Calculated properties

r2SCAN, of the electrons alone, at long wavelengths gives Hg1 K1 S3 Sc1 (P2_1/m, #11) a birefringence of 0.678 and a RI of 2.320.
r2SCAN, of the electrons alone gives Be1 O3 Th1 (P2_1/m, #11) a birefringence of 0.060 and a RI of 2.011.